Crystal & System & Theory & Remark & Result \\
\hline
Pt_3 supported on Si(100)(2×1)-H, two H per dimer (one on each dimer atom) & lowest form found, including any reaction with the surface & r2SCAN+rVV10 & this method missed its lab check; may include a change of the surface itself; it reacts with the surface, and a lower structure may well be missing & binding energy per atom against isolated adatoms (positive if bound) 0.62 eV; energy per atom relative to the bulk metal 0.45 eV; binding energy per atom against free atoms (positive if bound) 5.66 eV \\
4-atom Bi cluster on single-layer hexagonal BN & lowest form found, unreacted with the surface & rev-vdW-DF2 & the same calculation in r2SCAN+rVV10 missed its lab check & binding energy per atom against isolated adatoms (positive if bound) 2.18 eV; energy to detach one atom as an isolated adatom 3.58 eV; binding energy per atom against free atoms (positive if bound) 2.36 eV; energy to split into adsorbed clusters of 2 and 2 atoms 2.89 eV \\
a 6-atom Co cluster on α-cristobalite SiO2(101) with 4.9 Si-CH3 per nm² & lowest form found, unreacted with the surface & r2SCAN+rVV10 & this method missed its lab check; rests on an intact structure that is metastable against reacting with the surface & binding energy per atom against isolated adatoms (positive if bound) 2.00 eV; binding energy per atom against free atoms (positive if bound) 2.54 eV; energy to split into adsorbed clusters of 4 and 2 atoms 3.97 eV; energy to split into adsorbed clusters of 3 and 3 atoms 4.50 eV \\
adsorbed iron cluster of 4 atoms on clean monoclinic HfO2(-111) & lowest form found, unreacted with the surface & PBEsol & the same calculation in r2SCAN+rVV10 missed its lab check; rests on an intact structure that is metastable against reacting with the surface & binding energy per atom against isolated adatoms (positive if bound) 1.53 eV; energy to detach one atom as an isolated adatom 2.22 eV \\
adsorbed copper cluster of 4 atoms on clean α-Al2O3(0001) & lowest form found, unreacted with the surface & HSE06+D3(BJ)//r2SCAN+rVV10 & the same calculation in r2SCAN+rVV10 missed its lab check; the flat form isn't level & binding energy per atom against isolated adatoms (positive if bound) 1.21 eV; binding energy per atom against free atoms (positive if bound) 2.28 eV; energy to split into adsorbed clusters of 2 and 2 atoms 0.62 eV \\
a 6-atom Ti cluster on monolayer 1T-HfS2 & lowest form found, unreacted with the surface & r2SCAN+rVV10 & this method missed its lab check; its magnetic state differs between methods & binding energy per atom against isolated adatoms (positive if bound) -0.19 eV; energy to detach one atom as an isolated adatom -0.11 eV; energy per atom relative to the bulk metal 0.92 eV; binding energy per atom against free atoms (positive if bound) 3.96 eV; energy to split into adsorbed clusters of 4 and 2 atoms 0.31 eV; energy to split into adsorbed clusters of 3 and 3 atoms -0.60 eV \\
Mo_4/θ-TaN(0001) with 1 ML NH occupying the next N sites & lowest form found, unreacted with the surface & r2SCAN+rVV10 & this method missed its lab check; rests on an intact structure that is metastable against reacting with the surface; the program warned about an electronic state; the slab's magnetism may be an artefact; an idealized termination & binding energy per atom against isolated adatoms (positive if bound) 0.66 eV; energy to detach one atom as an isolated adatom 1.04 eV; energy per atom relative to the bulk metal 2.57 eV; binding energy per atom against free atoms (positive if bound) 3.42 eV; energy to split into adsorbed clusters of 2 and 2 atoms 2.26 eV \\
TiN(100)-supported Nb_5 cluster (bare support) & lowest form found, unreacted with the surface & RPBE & the same calculation in r2SCAN+rVV10 missed its lab check & binding energy per atom against isolated adatoms (positive if bound) 1.97 eV; energy to detach one atom as an isolated adatom 1.71 eV; energy per atom relative to the bulk metal 1.58 eV; binding energy per atom against free atoms (positive if bound) 4.81 eV; energy to split into adsorbed clusters of 3 and 2 atoms 2.61 eV \\
Ni cluster with 6 atoms on Cu(111) & lowest form found, unreacted with the surface & r2SCAN+rVV10 & this method missed its lab check & binding energy per atom against isolated adatoms (positive if bound) 0.72 eV; energy to detach one atom as an isolated adatom 1.02 eV; energy per atom relative to the bulk metal 0.99 eV; binding energy per atom against free atoms (positive if bound) 3.86 eV; energy to split into adsorbed clusters of 4 and 2 atoms 1.54 eV; energy to split into adsorbed clusters of 3 and 3 atoms 1.26 eV \\
Ir cluster with 3 atoms on W(110) & lowest form found, unreacted with the surface & RPBE & the same calculation in r2SCAN+rVV10 missed its lab check & binding energy per atom against isolated adatoms (positive if bound) 0.06 eV; energy to detach one atom as an isolated adatom 0.23 eV; energy per atom relative to the bulk metal -0.52 eV; binding energy per atom against free atoms (positive if bound) 7.05 eV \\
a 2-atom Rh cluster on Mo(110) & lowest form found, unreacted with the surface & r2SCAN+rVV10 & this method missed its lab check & binding energy per atom against isolated adatoms (positive if bound) 0.03 eV; energy to detach one atom as an isolated adatom 0.06 eV; energy per atom relative to the bulk metal -0.23 eV; binding energy per atom against free atoms (positive if bound) 6.02 eV \\
Sb cluster with 4 atoms on a free-standing MoS2 single layer containing V_S at one in 16 top S sites & lowest form found, unreacted with the surface & HSE06+D3(BJ)//r2SCAN+rVV10 & the same calculation in r2SCAN+rVV10 missed its lab check; each separated part has a vacancy of its own & binding energy per atom against isolated adatoms (positive if bound) -0.97 eV; energy to split into adsorbed clusters of 2 and 2 atoms 0.23 eV \\